| Formula | Symmetry | Case | Theory | Remark | Result |
|---|---|---|---|---|---|
| RhAg3Zn4 | P4/mmm | (110) surface, 10.8 Å film | HSE | doubtful: it includes the strain energy of another functional's geometry | surface energy 1.14 J/m2 |
| Al$_{2}$Cu$_{2}$AuAgMn$_{2}$ | P$\bar{4}$m2 | - | GGA-PBEsol | - | volume per atom 14.1 Å³ per atom |
| Zn$_{2}$Sr | P6/mmm | point defect In$_{Zn}$, substitution level 1/24 | GGA-PBEsol | - | D(E) averaged from about 0.4 eV below to about 0.4 eV above E$_{F}$ 0.692 states/eV per atom |
| AuAgIr$_{2}$Ti$_{8}$ | I4/mmm | - | MS2 | - | D(E) averaged from about 0.4 eV below to about 0.4 eV above E$_{F}$ 0.535 states/eV per atom |